Simulation summary

[PBEsol on HSE06 geometries] cubic Y2O3 (space group Ia-3), N on O's site next to a vacancy of Y, charge +1, spin 1/2, on the Y site with 6 O at a mean 2.28 Å, about C1 symmetry, nucleus: Y with 6 O at 2.16 to 2.80 Å, 3.72 Å from the atom with the most spin (remark: the isotropic part lacks core polarization): A_iso(⁸⁹Y) = -1.34 MHz, ⁸⁹Y dipolar hyperfine coupling constant T (A∥ = A_iso + 2T) = -0.28 MHz
[DFT-HSE06] hexagonal La2O3 (space group P-3m1), Al on La's site next to Y on La's site, charge +1, spin 1/2, about C1 symmetry, nucleus: Y with 7 O at 2.25 to 2.61 Å, part of the defect, 2.47 Å from the atom with the most spin (remark: a lower, rearranged state exists; the isotropic part lacks core polarization): A_iso(⁸⁹Y) = 6.94 MHz, ⁸⁹Y dipolar hyperfine coupling constant T (A∥ = A_iso + 2T) = 0.18 MHz